Simulation summary

1. hexagonal Al2BaO4 (#173), Al 2p level, reference: aluminium, in space group 225: r²SCAN binding energy from the valence band top 71.08 eV, binding energy shift -1.62 eV, initial state part of the shift -4.27 eV, screening part of the shift 2.65 eV
2. TiAuGa (F-43m): r²SCAN (remark: signs depend on the cell's orientation) second-harmonic coefficient (d14) -11.7 pm/V
3. palmierite-type O8Sr3V2, O 1s level: HSE06 binding energy from the valence band top 526.32 eV
4. In8SbAs7 (F-43m): r²SCAN+rVV10 mean phonon frequency (In) 119 cm-1, mean phonon frequency (Sb) 134 cm-1, mean phonon frequency (As) 170 cm-1
5. BaO3Zr (#140), negative charge carriers (e⁻): HSE06 with spin–orbit coupling Seebeck coefficient at 600 K (doping 1e+18 per cm³) -627 μV/K, Seebeck coefficient at 600 K (doping 1e+19 per cm³) -430 μV/K, Seebeck coefficient at 600 K (doping 1e+20 per cm³) -240 μV/K, Seebeck coefficient at 600 K (doping 1e+21 per cm³) -91 μV/K
6. BiO6ScSr2 (#14), negative charge carriers (e⁻): r²SCAN with spin–orbit coupling Seebeck coefficient at 900 K (doping 1e+18 per cm³) -682 μV/K, Seebeck coefficient at 900 K (doping 1e+19 per cm³) -484 μV/K, Seebeck coefficient at 900 K (doping 1e+20 per cm³) -291 μV/K, Seebeck coefficient at 900 K (doping 1e+21 per cm³) -124 μV/K
7. Br3Gd2N (#2), evaluated at temperature T = 300 K: r²SCAN+rVV10 lattice thermal conductivity (a) 0.72 W/(m K), lattice thermal conductivity (b) 0.81 W/(m K), lattice thermal conductivity (c) 1.1 W/(m K)
8. AgCs2F4 (#64): r²SCAN (remark: without LO-TO splitting) highest zone-center phonon 409 cm⁻¹